Computed values

With RPBE ΔSCF on r2SCAN+rVV10 geometries, we obtain for a surface W atom (bonded to 10 W, and to P of the adsorbate; level with the adsorbate-free surface's top heavy atom; one of 2 alike) beside reacted PH3 (split into HP (on W) and 2 × H (on W)) on clean (110) surface of tungsten (coverage 0.88 per nm²) (remark: its lab check passed, but had no case like this; other products may be lower) a BE(W 4f7/2) relative to the Fermi edge with single-line experimental calibration of 31.14 eV and an E_B(W 4f7/2) − E_B(substrate W 4f7/2) of -0.25 eV.